Calculated properties

Ge dissolved interstitially in a-Si:H with 10% H, charge state 0, ground-state site in each structural model, averaged over models by r2SCAN+rVV10 on r2SCAN geometries (remark: not checked against measurements; a learned potential made the glass) => solution energy relative to bulk Ge -0.40 eV, solution energy relative to a free Ge atom -4.46 eV